1. gas-phase dissociative ionization e⁻ + AlMe2Et → AlMe2⁺ + C2H5 + 2 e⁻: CCSD(T)//ωB97X-D3(BJ) (remark: not checked against measurements) thermochemical threshold energy at 0 K 9.47 eV